Calculated properties

HfZr in P-6m2, No. 187, +3% biaxial strain in the (0001) plane, other dimensions held
functional: LDA
lowest q = 0 optical phonon frequency ν_opt (minus sign if imaginary): 78.34 1/cm

C5H4N2O2 in P21/m, No. 11
functional: r2SCAN+D3(BJ)
lowest q = 0 optical phonon frequency ν_opt (minus sign if imaginary): 44.89 1/cm

Sb3N5 in C2/c, No. 15
functional: PBEsol
lowest q = 0 optical phonon frequency ν_opt (minus sign if imaginary): -216.2 1/cm

Ir5Au in Cmmm, No. 65
functional: SevenNet-l3i5 (machine-learned potential)
lowest q = 0 optical phonon frequency ν_opt (minus sign if imaginary): 30.37 1/cm

Ga4B3P7 in Imm2, No. 44
functional: PET-MAD-S 1.6 (machine-learned potential)
lowest q = 0 optical phonon frequency ν_opt (minus sign if imaginary): 85.35 1/cm

Mn6FeCo5 in Immm, No. 71
functional: MEAM (force field)
lowest q = 0 optical phonon frequency ν_opt (minus sign if imaginary): -29.47 1/cm

Pb3Cu2SSe4 in R3m, No. 160
functional: PET-OMat-S (machine-learned potential)
lowest q = 0 optical phonon frequency ν_opt (minus sign if imaginary): -34.07 1/cm

La3Mg4Y in P4/mmm, No. 123
functional: r2SCAN
lowest q = 0 optical phonon frequency ν_opt (minus sign if imaginary): 57.53 1/cm

MgGaF5 in P-1, No. 2
functional: AM05
lowest q = 0 optical phonon frequency ν_opt (minus sign if imaginary): -142.8 1/cm

NbAl8 in I4/mmm, No. 139
functional: PBEsol
lowest q = 0 optical phonon frequency ν_opt (minus sign if imaginary): 118.3 1/cm

Ta5Mn4Rh in P4/mmm, No. 123
functional: PBEsol
lowest q = 0 optical phonon frequency ν_opt (minus sign if imaginary): 44.00 1/cm

TiNb2Pt4Al in R-3m, No. 166
functional: PBEsol
lowest q = 0 optical phonon frequency ν_opt (minus sign if imaginary): 45.00 1/cm